When Zr3In5Te2 in I4/mmm is calculated with DFT (r2SCAN), the G-modulus is 51 GPa and the tensile modulus is 127 GPa.

When InZr2SnTe2 in P-4m2 is calculated with DFT (r2SCAN), the G-modulus is 60 GPa and the tensile modulus is 146 GPa.